formula & space group & system & theory & remark & result \\
\hline
a-InGaZnO (In:Ga:Zn = 2:3:1) & - & Ga atom (with a share of the trapped electrons; neighbours O at 1.90, 1.96 and 2.01 Å; nearest metal Ga at 2.62 Å; 1.43 Å from the defect) at an O vacancy with one H 2.9 Å away (charge -1; as H on metal; the missing O was bonded to 1 In and 2 Ga; the metals nearest to the vacant site are Ga at 1.4 Å, Ga at 1.6 Å, In at 2.2 Å, Ga at 2.8 Å and Ga at 3.5 Å) & r²SCAN & a learned potential made the glass; metals trap two of the electrons, and in HSE06 such forms are almost never as stable as charge +1 & increase in s-electron count within the atomic sphere relative to the same atom without the defect 0.13 \\
Hf at the Σ11 (113)[1-10] symmetric tilt grain boundary in fcc Cu & - & one solute atom per 0.85 nm² & r²SCAN & only its sign was checked against measurements & Rice-Wang ΔW$_{sep}$ per solute, no solute migration to a better surface site after cleavage (< 0 embrittling) 0.57 eV; change in ideal work of separation per area, solute remaining where cleavage leaves it 0.11 J/m^2 \\
polar Pca2₁ ZrO$_2$ with cation-site fractions of 3.12% Sr and 6.25% Ta & - & zero external stress, single Zr$_{29}$Ta$_2$SrO$_{64}$ SQS cell, lowest-lying free (unconstrained) switching path found, 32-f.u. cell & r²SCAN & not checked against measurements & energy barrier to polarisation reversal, ΔE$_b$ 30.1 meV per formula unit \\
low-cristobalite SiO$_2$(101) (single-silanol coverage: 4.9 nm⁻²) & - & band of the bend of OH bonded to Si (mixed with the Si-O stretch of OH bonded to Si; motion of the slab's own bonds; the lower in wavenumber of 2 such; one mode per cell) at the reacting site before the step Hf-O-H* + ZnEt2 → Hf-O-ZnEt* + C2H6 (earlier: HfCl4 binds at O-H and loses Cl as HCl, then H2O replaces the grafted group's Cl with OH, releasing HCl (three times)), supercell cross-section 1.6 nm² & r2SCAN+rVV10 & - & relative weight of the specified vibration in the band 44 % \\
polar orthorhombic HfO$_2$ & Pca2$_1$ & Y–Si defect pair (Y$_{Hf}$–Si$_{Hf}$), charge 0, spin 1/2, about C1 symmetry, nucleus: Si with 4 O at 1.67 to 1.71 Å, part of the defect, 2.77 Å from the atom with the most spin & PBEsol on HSE06 geometries & a lower, rearranged state exists; the electron may be partly the host's own; the isotropic part lacks core polarization & ²⁹Si Fermi contact term 3.06 MHz; anisotropic ²⁹Si hyperfine constant b (A∥ = a + 2b) -0.39 MHz \\
amorphous Ga-Zn oxide (Ga:Zn = 1:2) & - & Ga atom (neighbours O at 1.88, 1.95, 1.97 and 2.05 Å; nearest metal Zn at 2.76 Å; 2.64 Å from the defect) with the most spin in its sphere at an O vacancy holding one H (charge 0; as H on metal; the missing O was bonded to 2 Ga and 1 Zn; nearest metals Zn at 1.6 Å, Ga at 2.0 Å, Ga at 2.6 Å, Ga at 3.2 Å and Zn at 3.2 Å) & HSE06 on r2SCAN geometries & not checked against measurements; a learned potential made the glass; it may ionize in a larger cell; this method's Ga and In couplings were 30 to 70% too small in two measured radicals; the isotropic part lacks core polarization; this form is never the stable one in HSE06 & isotropic hyperfine coupling a$_{iso}$ of gallium-69 1889 MHz; ⁶⁹Ga hyperfine tensor eigenvalue closest to zero 1828 MHz; intermediate-magnitude principal value of the ⁶⁹Ga hyperfine tensor 1832 MHz; ⁶⁹Ga hyperfine coupling A$_{zz}$ (largest-magnitude principal value) 2008 MHz \\
vacuum-separated HfO$_2$ (111) slab containing 6 cation planes and constructed from the non-centrosymmetric orthorhombic structure (space group Pca2_1) & - & polar c axis, 1 OH⁻ and 1 H⁺ on the positive and negative faces respectively, doping 2 Al_Hf and 1 O vacancy per 45 Å², dopants at the positive-face surface cation layer & LDA on r2SCAN+rVV10 geometries & not checked against measurements; includes a lasting rearrangement of the host & energy of solution with corundum consumed and monoclinic HfO$_2$ released 0.518 eV per Al \\
interstitial Mg in amorphous Y$_2$O$_3$ & - & charge 0 e, most stable site in each amorphous cell, cell-averaged & DD-PBE0 on r2SCAN geometries & not checked against measurements; a learned potential made the glass; charge or spin leaves the guest in some cells & solution energy relative to a free magnesium atom -1.03 eV \\